With PBEsol, we obtain for Rb2ThAu2S4 (space group C2/m) (remark: doubtful) a n_avg (long-wavelength limit, mean over directions) of 2.590.

With PBEsol, we obtain for LiNbSO6 (space group R3) a n_avg (long-wavelength limit, mean over directions) of 2.395 and an extraordinary minus ordinary refractive index of 0.011.

With r²SCAN, we obtain for SrCaSn4Se6 (space group C2/m) (remark: doubtful) a n_avg (long-wavelength limit, mean over directions) of 3.821.

With r²SCAN, we obtain for Cs2Pb2I3Cl2Br (space group Amm2) (remark: doubtful: two programs disagree under PBEsol) a n_avg (long-wavelength limit, mean over directions) of 2.096.

Calculations on MgScNS (space group P4/mmm) with PBEsol (remark: doubtful) yield a n_avg (long-wavelength limit, mean over directions) of 3.183.

With PBEsol, we obtain for Cu3VS3Se (space group R3m) a n_avg (long-wavelength limit, mean over directions) of 2.813.

With PBEsol, we obtain for MgBe2Se3 (space group Cc) a n_avg (long-wavelength limit, mean over directions) of 2.396.

With PBEsol, we obtain for SnGe2Si3N8 (space group R-3m) a n_avg (long-wavelength limit, mean over directions) of 2.503.

With PBEsol, we obtain for InB4P4Sb (space group I-4) a n_avg (long-wavelength limit, mean over directions) of 3.485.

Calculations on HgAlSI (space group P3m1) with PBEsol (remark: doubtful) yield a n_avg (long-wavelength limit, mean over directions) of 2.464.

Calculations on KNa2AsO4 (space group I-42m) with PBEsol yield a n_avg (long-wavelength limit, mean over directions) of 1.618 and an extraordinary minus ordinary refractive index of 0.009.

Calculations on CsCd2GaSe4 (space group I-42m) with r²SCAN (remark: doubtful) yield a n_avg (long-wavelength limit, mean over directions) of 2.637.